Simulation summary

compound	space group	method	remark	magnetic moment [μB/atom]
V4ZnSi3	P-6c2, no. 188	r2SCAN	-	0.43
LaY2GaO6	P21, no. 4	r2SCAN	-	0.00
Ti6CuGa	P4/mmm, no. 123	r2SCAN	-	0.73
Mn3FeB16	P2/m, no. 10	r2SCAN	-	0.03
GaAlO3	P63/mmc, no. 194	r2SCAN	-	0.00
Lu4O5	P-1, no. 2	r2SCAN	the magnetic order is undecided	0.03
LiBa4AlMo2O12	Fd-3m, no. 227	r2SCAN	-	0.00
SrZn2O(TeO3)2	C2, no. 5	r2SCAN	-	0.00
MgSn2Sb2	P-3m1, no. 164	r2SCAN+rVV10	-	0.00
magnesium silicon phosphide	Pna21, no. 33	r2SCAN	-	0.00
FeSi3	Pm-3m, no. 221	r2SCAN	-	0.00
PtSiSb2	Pbcn, no. 60	r2SCAN+rVV10	-	0.00
ZrTi2Si	Cmcm, no. 63	r2SCAN	-	0.00
Mn2VTe5	P-6m2, no. 187	r2SCAN+rVV10	-	0.78
SrCaHf2O6	Pmc21, no. 26	r2SCAN	-	0.00
LaMgTiN3	I4mm, no. 107	r2SCAN	-	0.00
SrAgAs	P63/mmc, no. 194	r2SCAN+rVV10	-	0.00
CsZr3F13	R-3m, no. 166	r2SCAN+rVV10	-	0.00
La3GdO	Pm-3m, no. 221	r2SCAN+rVV10	-	0.00
LaCrCoSi2	P4/nmm	PBEsol	-	0.00
Mn3Pt	P63/mmc, no. 194	r2SCAN	-	0.92
Sr2Mg3S5	I4/mmm, no. 139	r2SCAN	-	0.00
MnCrVS3	P6322, no. 182	r2SCAN+rVV10	-	0.17
ordered Hg0.4Zn0.6O	P-3m1, no. 164	r2SCAN+rVV10	-	0.00